Within r2SCAN, the neutral tantalum vacancy (site 1 of 2) in Ta4ZrC5 in C2/m, monoclinic (supercell size: 30 atoms) is found to have a mean outward shift of the defect site's first shell of neighbours of 0.087 Å and a largest shift of a host atom of 0.140 Å.

The (001) surface of InGaBi2 in P-4m2 (19.1 Å film) was studied in PBEsol, where its surface energy equals 0.29 J/m².

Within PBEsol, the (100) surface of YFe2Si2 in I4/mmm (5.9 Å film) (remark: doubtful) is found to have a surface energy of 2.63 J/m².

Within PBE, a nitrogen atom occupying an oxygen lattice site in Ag6CuLiO4 in C2, monoclinic (on 1 of 8 sublattice sites) is found to have a substitution energy of 2.89 eV.

A gold atom occupying a magnesium lattice site in ordered Mg0.25Zn0.75O in P3m1, trigonal (on 1 of 4 sublattice sites) was studied in PW91, where its net spin moment of the cell equals 1 μB and its largest spin moment on one atom equals 0.371 μB.

A bismuth atom occupying a tin lattice site in a sheet of SnTiS2Se2 (Bi doping level: 25%) was studied in PBEsol (remark: doubtful), where its work function equals 5.76 eV.

A neutral P vacancy in AlB2N2P in Cm (36-atom cell) was studied in r2SCAN+D3(BJ) (remark: doubtful), where its net spin moment of the cell equals 0.333 μB and its largest spin moment on one atom equals 0.046 μB.

smithsonite (zinc(II) carbonate) in R-3c, rhombohedral was studied in PBE, where its calculated widest gap near the Fermi level equals 3.562 eV and its calculated gap between filled and empty levels equals 3.562 eV.